Simulation summary

a single Cr adatom at a close-packed step of W(110) was studied in r2SCAN+rVV10 (remark: functionals disagree on its spin; the slab's magnetism may be an artefact), where its d$_{NN}$(W) at the step foot equals 2.63 Å, its Bader atomic charge at the step foot equals 0.41 e and its absolute value of the Hirshfeld magnetic moment at the step's foot equals 3.86 μB.